First-principles data

| Formula | Space group | Theory | Result |
|---|---|---|---|
| pyrochlore La2Hf2O7 | Fd-3m | r2SCAN+rVV10 | work of adhesion to Al(111) (r2SCAN+rVV10) 1.00 J/m²; wetting ratio with the aluminum (111) surface calculated using r2SCAN with the rVV10 van der Waals correction 0.458 |
| MgAs4(101) (P4_12_12) on top of Sr3Ti2O7(001) (I4/mmm) | - | r2SCAN+rVV10 with HSE06 band edges | valence band step from Sr3Ti2O7 to MgAs4 2.01 eV; conduction band step from Sr3Ti2O7 to MgAs4 -0.0372 eV |